Computed values

With r2SCAN, we obtain for Ag2OF2 (I-4m2) a crystallographic density D_x of 6.26 g/cm^3, an energy relative to the most stable decomposition products of 175 meV/atom and a cohesion energy of 2.83 eV/atom.
With r2SCAN, we obtain for LaSi2N3 (P2_1/c) (non-spin-polarized) a heat of formation of -1.36 eV/atom.
Calculations on AlFe4La2Si3 (Amm2) (non-spin-polarized) with r2SCAN yield a calculated E_g of 0.00 eV.
Calculations on IrInFeS5 (P2/m) with r²SCAN+rVV10 yield a crystallographic density D_x of 5.65 g/cm^3, an energy relative to the most stable decomposition products of 69 meV/atom and a cohesion energy of 4.37 eV/atom.